Calculated properties

Crystal; Symmetry; Theory; Remark; Result
CoNi3B2; Fmm2; PET-OMat-S (machine-learned potential); -; "G_H 100.9 GPa; polycrystalline Young's modulus (Hill) 267.6 GPa"
Mg2Cd2SeTe3; C2; MACE-MPA-0 (machine-learned potential); -; "G_H 12.90 GPa; polycrystalline Young's modulus (Hill) 34.47 GPa; Poisson's ratio (Voigt–Reuss–Hill average) 0.336"
Pb5S2Se3; C2/m; PET-OMAD-S (machine-learned potential); -; "G_H 23.51 GPa; polycrystalline Young's modulus (Hill) 60.87 GPa; Poisson's ratio (Voigt–Reuss–Hill average) 0.294; longitudinal wave velocity of the polycrystalline aggregate 3.152 km/s; S-wave velocity of the polycrystalline material 1.701 km/s; θ_D from elastic constants 187.7 K"
Pt4AlGa7; P-43m; MACE-MPA-0 (machine-learned potential); -; "G_H 18.02 GPa; polycrystalline Young's modulus (Hill) 50.77 GPa; maximum zone-centre vibrational frequency of the computational cell 239.9 1/cm; ΔE_mix vs. Fm-3m PtGa2 and Fm-3m PtAl2 1.069 meV per atom; Poisson's ratio (Voigt–Reuss–Hill average) 0.409; longitudinal wave velocity of the polycrystalline aggregate 3.422 km/s"
TiSnSi8C10; R3m; DFT (PBEsol); doubtful; "G_H 128.5 GPa; polycrystalline Young's modulus (Hill) 318.4 GPa; c11 421.4 GPa; c12 110.3 GPa; c13 73.07 GPa; c33 473.1 GPa"
Ga3AlAs2PSb; Pm; DFT (PBEsol); -; "G_H 40.50 GPa; polycrystalline Young's modulus (Hill) 101.4 GPa; maximum zone-centre vibrational frequency of the computational cell 397.1 1/cm; ΔE_mix vs. Pmm2 Ga3AlAs3Sb and Pmm2 Ga3AlP3Sb 5.413 meV per atom"
In5P2As3; R3m; MACE-MPA-0+D3(BJ) (machine-learned potential); -; "G_H 23.12 GPa; polycrystalline Young's modulus (Hill) 61.85 GPa; c11 102.1 GPa; c12 47.89 GPa; c13 40.20 GPa; c33 110.4 GPa"
In3Ga5Te2Se2S4; P3m1; PET-OMAD-S+D3(BJ) (machine-learned potential); -; "G_H 20.88 GPa; polycrystalline Young's modulus (Hill) 53.08 GPa; c11 81.82 GPa; c12 28.98 GPa; c13 18.70 GPa; c33 58.61 GPa"
Ta3Nb; Fm-3m; MACE-MPA-0 (machine-learned potential); -; "G_H 29.08 GPa; polycrystalline Young's modulus (Hill) 82.91 GPa; maximum zone-centre vibrational frequency of the computational cell 171.0 1/cm; mixing energy relative to Nb and Ta in the Im-3m structure -3.562 meV per atom; Poisson's ratio (Voigt–Reuss–Hill average) 0.425; longitudinal wave velocity of the polycrystalline aggregate 3.940 km/s"
LiAg2; P-3m1; PET-OMat-S (machine-learned potential); -; "G_H 18.76 GPa; polycrystalline Young's modulus (Hill) 50.69 GPa; c11 98.08 GPa; c12 49.14 GPa; c13 32.12 GPa; c33 90.06 GPa"
NaLi2Sc3N3Cl3; Cm; DFT (PBEsol); -; "G_H 36.40 GPa; polycrystalline Young's modulus (Hill) 91.72 GPa; maximum zone-centre vibrational frequency of the computational cell 576.7 1/cm; ΔE_mix vs. R3m NaScNCl and R3m LiScNCl 5.575 meV per atom; Poisson's ratio (Voigt–Reuss–Hill average) 0.260; longitudinal wave velocity of the polycrystalline aggregate 6.096 km/s"
InGaSe2; Pm; SevenNet-l3i5+D3(BJ) (machine-learned potential); -; "G_H 12.71 GPa; polycrystalline Young's modulus (Hill) 33.33 GPa"
ZnCdAl4O8; F-43m; MACE-MPA-0 (machine-learned potential); -; "G_H 75.27 GPa; polycrystalline Young's modulus (Hill) 197.5 GPa; maximum zone-centre vibrational frequency of the computational cell 786.7 1/cm; ΔE_mix vs. Fd-3m CdAl2O4 and Fd-3m ZnAl2O4 10.78 meV per atom; Poisson's ratio (Voigt–Reuss–Hill average) 0.312; longitudinal wave velocity of the polycrystalline aggregate 7.589 km/s"
Cu2WS2Se2; Fmm2; PET-MAD-S 1.6+D3(BJ) (machine-learned potential); -; "G_H 18.67 GPa; polycrystalline Young's modulus (Hill) 46.34 GPa"
Pb4SnTe4S; C2/m; MACE-MPA-0 (machine-learned potential); -; "G_H 20.55 GPa; polycrystalline Young's modulus (Hill) 52.38 GPa; maximum zone-centre vibrational frequency of the computational cell 156.7 1/cm; ΔE_mix vs. C2/m Pb4SnTe5 and C2/m Pb4SnS5 9.738 meV per atom"
In2GaAl3P6; Cm; PET-MAD-S 1.6 (machine-learned potential); -; "G_H 40.20 GPa; polycrystalline Young's modulus (Hill) 102.1 GPa; maximum zone-centre vibrational frequency of the computational cell 417.0 1/cm; ΔE_mix vs. R3m GaAlP2 and R3m InAlP2 -2.013 meV per atom; Poisson's ratio (Voigt–Reuss–Hill average) 0.270; H_V (empirical estimate) 6.070 GPa"
SnGe7; P-43m; GFN1-xTB (tight binding); -; "G_H 29.95 GPa; polycrystalline Young's modulus (Hill) 78.56 GPa; mixing energy relative to Sn and Ge in the Fd-3m structure -81.45 meV per atom; Poisson's ratio (Voigt–Reuss–Hill average) 0.312; H_V (empirical estimate) 4.522 GPa; longitudinal wave velocity of the polycrystalline aggregate 4.600 km/s"
K8ZnHgP2As2; Pm; PET-OMat-S (machine-learned potential); -; "G_H 7.29 GPa; polycrystalline Young's modulus (Hill) 18.90 GPa; maximum zone-centre vibrational frequency of the computational cell 371.8 1/cm; ΔE_mix vs. R3m K4HgPAs and R3m K4ZnPAs 1.353 meV per atom"
Cs6Cu2SO; P-3m1; SevenNet-l3i5 (machine-learned potential); -; "G_H 2.22 GPa; polycrystalline Young's modulus (Hill) 5.66 GPa; maximum zone-centre vibrational frequency of the computational cell 202.4 1/cm"
LaYGeO5; Pc; SevenNet-0 (machine-learned potential); -; "G_H 30.91 GPa; polycrystalline Young's modulus (Hill) 81.27 GPa; Poisson's ratio (Voigt–Reuss–Hill average) 0.315"
Hf2Sn2S3Se5; Cm; PET-OMat-S+D3(BJ) (machine-learned potential); -; "G_H 21.20 GPa; polycrystalline Young's modulus (Hill) 53.20 GPa; Poisson's ratio (Voigt–Reuss–Hill average) 0.255"
diruthenium trioxide (Ru2O3); C2/c; MACE-MPA-0 (machine-learned potential); -; "G_H 58.25 GPa; polycrystalline Young's modulus (Hill) 162.2 GPa"
ZrTiN; Cmmm; SevenNet-l3i5 (machine-learned potential); -; "G_H 48.58 GPa; polycrystalline Young's modulus (Hill) 134.0 GPa"
PdAuSn8; C222; MACE-MPA-0 (machine-learned potential); -; "G_H 9.89 GPa; polycrystalline Young's modulus (Hill) 27.91 GPa"